{"compound": "FeB-type HfSi", "space_group": "Pnma", "system": "Nb substituting for Hf, 12.5% Nb", "method": "r2SCAN meta-GGA", "lattice constant a [Å]": 6.823, "lattice constant b [Å]": 3.765, "lattice constant c [Å]": 5.202, "mean distance from the doped site to its 7 nearest neighbours [Å]": 2.715, "change in volume per atom [%]": -1.296}
{"compound": "SnSeTe", "space_group": "P3m1", "system": "(112̄0) face, 6.2 Å thick layer", "method": "GGA-PBE", "work function [eV]": 4.74}
{"compound": "MgO", "space_group": "F-43m", "system": "(110) surface, 6.4 Å film", "method": "r2SCAN+rVV10", "electron affinity [eV]": 2.36, "experimental value": "MgO (rocksalt, Fm-3m): electron affinity = 0.85 eV (300 K)"}
{"compound": "PbZnPF", "space_group": "P4/nmm", "system": "(100) face, 4.0 Å thick layer", "method": "GGA-PBEsol", "surface energy [J/m²]": 0.47}
{"compound": "Al₃PAs₂", "space_group": "Cm", "method": "GGA-PBE", "remark": "doubtful", "electron effective mass [electron masses]": 0.33}
{"compound": "Cd₂Al₄Se₅S₃", "space_group": "Cm", "method": "DFT-LDA", "electron effective mass [electron masses]": 0.17}
{"compound": "W₆C₅", "space_group": "C2/m", "system": "(110) face, 13.1 Å thick layer", "method": "GGA-PBEsol", "work function [eV]": 4.35}
{"compound": "ordered InSe₀.₅S₀.₅", "space_group": "P1", "system": "neutral missing sulfur atom (site 1 of 4), 32-atom simulation cell", "method": "PBE+D3(BJ)", "mean outward shift of the defect site's first shell of neighbours [Å]": -0.281, "largest shift of a host atom [Å]": 0.455}